PdBi in P63/mmc, Fuchs–Sondheimer p = 0, no grain-boundary scattering, averaged over orientations; RPBE + a Boltzmann size-effect model (remark: not checked against measurements; its bulk resistivity comes from a calculation that missed its lab check); 295 K resistivity of a 5 nm-thick film: 24.0 μΩ cm; 295 K resistivity of a 10 nm-thick film: 18.7 μΩ cm; 295 K resistivity of a 20 nm-thick film: 16.0 μΩ cm; 295 K resistivity of a 50 nm-thick film: 14.4 μΩ cm
RuTi in Pm-3m, H in an interstitial position, 1 bar H2 atmosphere, in the absence of compound formation; RPBE on rescaled r²SCAN geometries (remark: not checked against measurements); common logarithm of the equilibrium H-to-host atom ratio in solid solution at 100 °C: -11.6; common logarithm of the equilibrium H-to-host atom ratio in solid solution at 400 °C: -7.6; common logarithm of the equilibrium H-to-host atom ratio in solid solution at 800 °C: -5.8